Computed values

## ZB gallium arsenide, vacancy–Te defect pair (V_Ga–Te_As), charge -1, spin 1/2, about Cs symmetry, nucleus: As with 3 Ga at 2.45 Å, with the most spin
HSE results
remark: sensitive to the k-mesh; rough, as it's sensitive to the k-mesh
eQV_zz/h at the ⁷⁵As nucleus: 91.2 MHz
quadrupole asymmetry parameter: 0.02

## wurtzite gallium nitride, Mn–As defect pair (Mn_Ga–As_N), charge -1, spin 5/2, about C3v symmetry, nucleus: As with 3 Ga at 2.25 Å and 1 Mn at 2.35 Å, part of the defect, 2.35 Å from the atom with the most spin
r2SCAN on HSE06 geometries results
eQV_zz/h at the ⁷⁵As nucleus: -41.5 MHz
integrated spin magnetization in the atom's Voronoi volume: 0.060 electrons